Simulation summary

D019 Mn3Ga (P63/mmc) | r²SCAN | CIELAB lightness L*: 74 | a* (CIELAB colour): 3 | colour coordinate b*: 2 | chroma (C*ab): 4
beta-iron monoboride | r²SCAN | CIELAB lightness L*: 78 | a* (CIELAB colour): 1 | colour coordinate b*: 5 | chroma (C*ab): 5